Calculated properties

r²SCAN+rVV10 predicts that a Mg atom (in C5H5Mg; bonded to 5 C, and to O of the surface) of reacted MgCp2 (split into C5H5Mg (on O) and C5H5 (on Si)) on surface of dried amorphous SiO2, with exposed Si atoms under strain and 1.4 free OH per square nanometre (adsorbed at an areal density of 0.69/nm²) (remark: one small patch, and a learned potential made the glass; the surface is metastable, as it has a lower form; other products may be lower) has a shortest Mg-C bond distance of 2.28 angstrom, a longest Mg–C bond length of 2.32 angstrom, a d(Mg–O_surf) of 1.83 angstrom and a vertical position with respect to the top non-H surface atom prior to adsorption of 0.7 angstrom.

DFT-r2SCAN predicts that a Zn atom (bonded to 4 O; 3.94 Å from the defect) at an O vacancy holding two H (charge 0; as two H on metals; the missing O was bonded to 1 In, 1 Ga and 1 Zn; nearest metals Ga at 1.9 Å, Zn at 2.3 Å, In at 2.5 Å, Ga at 2.8 Å and Ga at 3.1 Å) in InGaZnO4 (amorphous) (remark: such values missed their lab check; a learned potential made the glass; includes a lasting rearrangement of the glass; the sign means little, as η is near 1) has a nuclear quadrupole coupling constant C_Q of ⁶⁷Zn of -16.1 MHz and an asymmetry parameter of the nuclear quadrupole interaction of 0.96.

r²SCAN+rVV10 predicts that a C atom (bonded to 2 H and 2 C; C-C 1.53 to 1.54 Å) of intact adsorbed BuPO3H2 on hydroxylated m-HfO2(-111) with terminal and bridging OH coverages of 2.3 and 2.3 nm⁻² (adsorbed at an areal density of 0.76/nm²) (remark: at best metastable, as a reacted form is lower) has a shortest C-H bond distance of 1.09 angstrom, a longest C–H bond length of 1.10 angstrom and a vertical position with respect to the top non-H surface atom prior to adsorption of 3.0 angstrom.

harmonic transition-state theory on RPBE//rev-vdW-DF2 gives the bond scission of adsorbed NBN that gives BN* and N* on ruthenium (0001) a log10 of the forward rate constant in s⁻¹ at 200 °C of 0.6, a log10 of the forward rate constant in s⁻¹ at 300 °C of 2.8, a log10 of the forward rate constant in s⁻¹ at 400 °C of 4.3 and a base-10 logarithm of the per-site reverse rate constant in s⁻¹ at 300 °C and unit coverages of -0.9.

rev-vdW-DF2 gives N2H4* dissociation to NH2NH* + H* on NH/Mo(110) with 12.5 NH species/nm² (cell cross-section 1.12 nm^2) (remark: the barrier may be too high, as the path starts above the reactants' lowest state) a d_TS(N-H), breaking bond of 1.41 angstrom, a ν_imag of the transition state (magnitude, slab frozen) of 1288 cm⁻¹, a net atomic Bader charges summed over the adsorbate in the transition state of -0.40 e and a ZPVE correction to the forward barrier height of -0.21 eV.

r²SCAN+rVV10 gives Co(CO)3(NO) on the 2×1 reconstructed Si(100) surface terminated by one Cl per dimer atom (undissociated, 0.85 molecules/nm²) a min. nonbonded d(Co···Cl), Co in adsorbate, Cl in surface of 3.63 angstrom.